DFT-r2SCAN gives a NbPt(001) slab (space group #51) (Pt termination above Nb) a mean tensile surface stress (τ11 + τ22)/2 of 0.9 N/m.

DFT-HSE06 gives a Cs3Sb2(NO3)3F6(100) slab (space group #15) (O termination above O and CsNF, from the bulk band edges) an E_vac − E_VBM of 7.03 eV.

r²SCAN+rVV10 with HSE06 band edges predicts that a Ni atom occupying a Zn lattice site (Ni_Zn) in ordered ZnTe0.5Se0.5 (space group #115) (at the allowed chemical potentials that minimize its formation energy) has a formation energy E_f of the defect with charge +1 for a Fermi level at the top of the valence band of 0.62 eV, a formation energy E_f of the defect with charge 0 for a Fermi level at the top of the valence band of 0.55 eV, a formation energy E_f of the defect with charge -1 for a Fermi level at the top of the valence band of 1.98 eV and a formation energy E_f of the defect with charge -2 for a Fermi level at the top of the valence band of 4.50 eV.

DFT-HSE06 gives a N interstitial paired with H in an interstitial position (N_i–H_i) in AlN (aluminum nitride) (remark: H_i–N_i(-4) may not be converged) a binding energy (positive means attraction) for (H_i-N_i)′′′′ formed from H_i′ + N_i′′′ of -0.79 eV.

DFT-r2SCAN predicts that a small electron polaron in Sr2ZnO3 (space group #62) (remark: no self-trapped carrier was found) has a polaron binding energy of 0.00 eV.

DFT-r2SCAN predicts that the (001) surface of LaRu2GeP (space group I4mm) (ending in La over P and, on the other side, ending in Ge over 2 Ru) has a surface energy averaged over both terminations of 1.15 J m-2 and an azimuthally averaged mean surface stress (tensile > 0) of 1.0 N/m.

DFT-r2SCAN gives a K2NiF4-type Sr2CoO4(101) slab (half a plane of O termination above CoO and, on the other side, half a plane of O termination above Sr) a surface energy averaged over both terminations of 1.14 J m-2 and an azimuthally averaged mean surface stress (tensile > 0) of 0.2 N/m.

r²SCAN+rVV10 with HSE06 band edges gives a vacant Te site (Va_Te) in ordered AgIn0.5Ga0.5Te2 (space group #82) a charge-state transition level (2+/0) referenced to the VBM of 0.16 eV, a charge-state transition level (2+/0) under the CBM of 0.97 eV, a charge-state transition level (0/−) referenced to the VBM of 0.49 eV, a charge-state transition level (0/−) under the CBM of 0.64 eV, a charge-state transition level (−/2−) referenced to the VBM of 0.88 eV and a charge-state transition level (−/2−) under the CBM of 0.25 eV.

DFT-HSE06 gives a ZnMnAl4Se8(110) slab (space group #81) (ZnAlSe2 (out of ZnMnAl2Se4) termination above Al2Se4, from the bulk band edges) an E_vac − E_VBM of 6.99 eV.

r²SCAN with HSE06 band edges predicts that a F atom occupying an O lattice site (F_O) in K2SrP4O12 (space group #82) (8g site at (0.11, 0.69, 0.04), under growth conditions most favorable to the defect) has a formation energy E_f of the defect with charge +1 for a Fermi level at the top of the valence band of -2.95 eV, a formation energy E_f of the defect with charge 0 for a Fermi level at the top of the valence band of 2.46 eV and a formation energy E_f of the defect with charge -1 for a Fermi level at the top of the valence band of 6.93 eV.

DFT-HSE06 predicts that Ni in an interstitial position paired with a Zn substitutional (Ni_i–Zn_Si) in Si (silicon) has a defect magnetic moment μ in the q = -1 state of 1 μ_B.

r²SCAN+rVV10 predicts that Sr2CuO2Br2 (space group #139) has an exfoliation energy per unit area of 19.6 meV Å⁻², an exfoliation energy of 44 meV atom⁻¹, a single-layer ionisation potential of 6.01 eV and a 1L electron affinity of 5.45 eV.

HSE06 on a learned potential's paths gives Cu vacancy (Va_Cu) diffusion in chalcopyrite copper aluminum disulfide (space group #122) (ion charge: 1, path: the easiest) a barrier height for migration of 0.86 eV.

r²SCAN+rVV10 with HSE06 band edges predicts that a vacant Cl site (Va_Cl) in NbSe2Cl2 (space group #2) (2i site at (0.42, 0.85, 0.22)) has a zero-phonon transition energy for electron capture by the q = +1 defect of 0.98 eV, a reorganization energy for electron capture by the q = +1 defect of 0.16 eV, an avg. phonon energy (e⁻ capture at q = +1) of 30 meV, a lower bound on the HR factor for electron capture at charge +1 of 5.3, a classical barrier for nonradiative electron capture in the +1 charge state of 1.09 eV and a free-to-bound emission peak (radiative electron capture, initial q = +1) of 0.83 eV.

r²SCAN with HSE06 band edges gives a F atom occupying a S lattice site (F_S) in Ca3SeS2 (space group #164) (at the allowed chemical potentials that minimize its formation energy) a defect formation energy at mid-gap of -0.18 eV.

r²SCAN with HSE06 band edges gives a vanadium atom occupying a Si lattice site in 4H-silicon carbide (space group #186) (Wyck. 2a, frac. coords. 0 0 0) a charge-state transition level (+/0) referenced to the VBM of 1.48 eV, a charge-state transition level (+/0) under the CBM of 1.66 eV, a charge-state transition level (0/−) referenced to the VBM of 2.23 eV and a charge-state transition level (0/−) under the CBM of 0.91 eV. As measured, SiC (4H, P63mc) has a defect level above the valence band of 1.4 eV (for V, donor), a defect level below the conduction band of 1.73 eV (single crystal, for V, donor, V4+/V5+, Si site, optical energy, optical admittance spectroscopy) and a defect level below the conduction band of 0.97 eV (for V, acceptor, substitutional isolated vanadium).

DFT-r2SCAN gives a S atom occupying a N lattice site paired with a Be atom occupying a Ga lattice site (S_N–Be_Ga) in GaN (gallium nitride) a binding energy (positive means attraction) for (Be_Ga-S_N)× formed from Be_Ga′ + S_N• of 1.16 eV.

DFT-HSE06 gives the (010) surface of Sr2MnZrS5 (space group Cmc21) (ending in half a plane of S over MnS, from the bulk band edges) an E_vac − E_VBM of 6.73 eV.

DFT-r2SCAN gives a single bismuth impurity atom in gamma′-Cu3Al (remark: it replaces Al) a solution energy E_sol at solute saturation of 1.85 eV and a misfit volume ΔV of 14.4 Å³ per solute atom.

DFT-HSE06 predicts that a randomly substituted solid solution of Lu0.125Sc0.875VO4 (space group #141) has a calculated VBM–CBM gap of 4.19 eV.

DFT-r2SCAN gives a SrMnNiP2(101) slab (space group #119) (half a plane of Sr termination above Mn) a WF of 2.39 eV.

r²SCAN with HSE06 band edges predicts that a vacant O site (Va_O) in LaY3O6 (space group #5) (Wyckoff position 4c at (0.11, 0.4, 0.7), growth conditions giving the defect its lowest formation energy) (remark: further charges may be stable) has a formation energy E_f of the defect with charge +2 for a Fermi level at the top of the valence band of -6.31 eV, a formation energy E_f of the defect with charge +1 for a Fermi level at the top of the valence band of -3.33 eV and a formation energy E_f of the defect with charge 0 for a Fermi level at the top of the valence band of 0.74 eV.

DFT-r2SCAN predicts that Sr2CuO3 (distrontium cuprate) (space group #71) has a formation enthalpy of -2.32 eV per atom.

DFT-HSE06 gives an O interstitial paired with a Si atom occupying a Zr lattice site (O_i–Si_Zr) in monoclinic zirconia a defect magnetic moment μ in the q = +1 state of 1 μ_B, a defect magnetic moment μ in the q = 0 state of 0 μ_B and a defect magnetic moment μ in the q = -2 state of 0 μ_B.